We ran HSE06 on an O(i)-Ga(Zn) pair in InGaZnO4 (IGZO) (P2/m, no. 10) (Ga and Zn ordered in rows, charge 0, spin 1/2, about C1 symmetry, nucleus: Ga with 5 O at 1.82 to 2.25 Å, 4.21 Å from the atom with the most spin) (remark: this charge is never the stable one) and found that its ⁶⁹Ga quadrupole coupling constant is 19.7 MHz, its quadrupole asymmetry parameter is 0.32, its integrated spin magnetization in the atom's Voronoi volume is 0.003 electrons, its s contribution to the site's PAW-sphere spin magnetisation is 0.001 electrons, its net p-electron spin within the atom's projector augmented-wave sphere is 0.003 electrons and its Nd↑ − Nd↓ in the atom's PAW sphere is 0.001 electrons.

We ran r2SCAN+rVV10 on Ti-doped monoclinic HfO2 (P21/c) with 6.25% of cation sites substituted (-3% biaxial strain relative to the polar phase's (111) plane, lowest-energy orientation for this phase, one Hf30Ti2O64 SQS cell) (remark: the monoclinic phase is strongly distorted) and found that its mean atomic charge of Ti from Bader analysis is 2.36 e, its mean atomic charge of Hf from Bader analysis is 2.72 e and its mean atomic charge of O from Bader analysis is -1.35 e.

When acetic acid adsorbed on clean Ru(0001) (intact molecule, surface coverage 0.99 nm^-2) is calculated with RPA@PBEsol//r2SCAN+rVV10 (remark: this method missed its lab check), the adsorption energy E_ads (negative = exothermic) is -0.74 eV.

We ran HSE06 on a Zr(i) center in diamond cubic silicon (total magnetic moment 2 μB for q = +2 and 3 μB for q = +1) (remark: the spin is unsure; from an extrapolated curve; such barriers missed their lab check, and real ones can be far lower) and found that its classical hole-capture energy barrier from the crossing of the configuration-coordinate curves, initial charge +1 is 0.13 eV.

When the H-transfer step from adsorbed CH3CH to the Mo(111) surface, CH3CH* → CH2CH* + H* is calculated with r2SCAN+rVV10//rev-vdW-DF2 (remark: not checked against measurements), the ΔE_rxn (species adsorbed separately) is -0.55 eV.

We ran r2SCAN+rVV10//rev-vdW-DF2 on the dissociation of adsorbed CH3CH(CH3)CH3 into adsorbed CH3C(CH3)CH3 and H on the N/Ti-terminated TiN(100) surface (remark: not checked against measurements) and found that its ΔE_rxn (species adsorbed separately) is 0.82 eV.

We ran rev-vdW-DF2 on an ordered monolayer of the silanetriol C12H12O3Si (O-H* + R-Si(OH)3 → O-Si(OH)2R* + H2O, R = biphenyl-4-yl) on α-SiO2(0001) (quartz) bearing 9.7 geminal Si-OH groups per nm² (molecular coverage 4.87 nm⁻², 2 per periodic cell) (remark: this kind of calculation missed its lab check; such changes were mostly too negative; the silanes aren't cross-linked; includes a rearrangement of the surface) and found that its surface-dipole contribution to the work function change on coating (vacuum-level step, no band bending) is -1.69 eV.

We ran HSE06 on a C(i) center in β-gallium(III) oxide (C2/m, no. 12) (charge +3, spin 1/2, about Cs symmetry, nucleus: Ga with 4 O at 1.79 to 1.97 Å, 2.4 Å from the atom with the most spin, mean of 2 alike) (remark: this charge is never the stable one) and found that its ⁶⁹Ga quadrupole coupling constant is 43.1 MHz, its quadrupole asymmetry parameter is 0.42, its integrated spin magnetization in the atom's Voronoi volume is 0.011 electrons, its s contribution to the site's PAW-sphere spin magnetisation is -0.003 electrons, its net p-electron spin within the atom's projector augmented-wave sphere is -0.003 electrons and its Nd↑ − Nd↓ in the atom's PAW sphere is 0.009 electrons.